Calculated properties

According to r2SCAN, Ni substituting for Nb in LiNbO2 [P63/mmc] (1 in 8) has a lattice constant a of 2.905 Å, a lattice constant c of 10.38 Å, a mean distance from the doped site to its 6 nearest neighbours of 2.188 Å and a change in volume per atom of -0.321 %.
At the PBEsol level, hexagonal SmPdP [P6₃/mmc, no. 194] shows a lattice constant a of 4.132 Å and a lattice constant c of 7.921 Å. When SmPdP (P63/mmc) is measured, a = 4.198, c = 7.576 Å (Ni2In type).